First-principles data

(101)-oriented alpha-cristobalite SiO$_{2}$ with 4.9 Q3 Si-OH surface sites per nm², band of the O-O stretch of OH bonded to Hf and O (one mode per cell) at the reacting site after the step O-HfCl3* + H2O2 → O-HfCl2(OOH)* + HCl (earlier: HfCl4 binds at O-H and loses Cl as HCl), 1.6 nm² supercell | rev-vdW-DF2 (remark: the product may have lower forms) | mean length of the bonds involved in the stretch 1.494 Å